First-principles data

r²SCAN predicts that Sc4FeSe (Pnma) has a Sc 3d orbital occupancy per atom of 1.9, a scandium 3d band centre (filled states only, Fermi level at zero) of -1.54 eV, a Fe 3d orbital occupancy per atom of 6.8, an iron 3d band centre (filled states only, Fermi level at zero) of -2.27 eV, a Se 4p orbital occupancy per atom of 4.8 and a selenium 4p band centre (filled states only, Fermi level at zero) of -5.02 eV.
r²SCAN+U gives rutile-type nickel difluoride a max. atomic-sphere spin moment ms of 1.75 μ_B, a mean spin-splitting energy over the uppermost 1 eV of the occupied bands of 0.048 eV, an avg. spin splitting (CBM to CBM + 1 eV) of 0.040 eV and an energy of the lowest competing magnetic order relative to the lowest altermagnetic order of 4.4 meV per magnetic atom. Measurements on it find an ordered moment of 2 μB (rutile, for Ni).
r²SCAN + spin-orbit coupling gives HgSnCl2 (R-3m, rhombohedral) a r2SCAN Eg w/ SOC of 1.67 eV.
r²SCAN gives BiRhSbO6 (P-31c, trigonal) an atomic volume of 13.1 Å^3/atom.